ordered Ba0.5Sr0.5LaI5 [C2] by r2SCAN → average distance from Ba to its 10 nearest neighbors 3.779 Å, average distance from Sr to its 10 nearest neighbors 3.740 Å